Computed values

At the r2SCAN+U+rVV10 level, TiGe2F8 (C2/m) (remark: elastically unstable) shows a C44 of 0.1 GPa, a C55 of 11.5 GPa, a C66 of -3.3 GPa, a C15 of 1.8 GPa, a C25 of 4.9 GPa and a C35 of 0.8 GPa.